reaction Ta(Cp)* → Ta* + (Cp)* on Si-terminated TaSi2(10-12) precovered with 15.7 Si per nm², 1.53 nm² of surface per periodic cell; optB88-vdW//rev-vdW-DF2 (remark: the same calculation in rev-vdW-DF2 missed its lab check on clean surfaces' barriers; the layer has a lower arrangement that the search missed; the layer is metastable; DFT didn't follow the whole path; the clean surface's value is doubtful); energy of the transition state less that on the clean surface, both relative to the gas: 0.91 eV
CH3CH(CH3)OH(a) → CH3CH(CH3)O(a) + H(a) on Ru(0001) precovered with 1.3 2,4-dimethylpentadienyl/nm², 1.59 nm² cell, dmpd: 2,4-dimethylpentadienyl; optB88-vdW//rev-vdW-DF2 (remark: the same calculation in rev-vdW-DF2 missed its lab check on clean surfaces' barriers; any barrier to entering the layer is left out); energy of the transition state relative to the gas-phase reactant: -0.23 eV